Rb2KLuF6 in P21/c by r²SCAN, of the electrons alone, at long wavelengths -> refractive index (RI) 1.418, birefringence magnitude 0.004
GaSeCl in #58 by hybrid DFT (HSE06) -> calculated E_gap 3.51 eV
Tl3NbTe4 in #217 by DFT (r2SCAN) -> electronic dielectric constant 9.78
ZrF4 in #14 by r²SCAN, of the electrons alone, at long wavelengths -> refractive index (RI) 1.647, birefringence magnitude 0.036 [observed: ZrF4 (monoclinic, C2/c): refractive index = 1.59 (at 589 nm, single value)]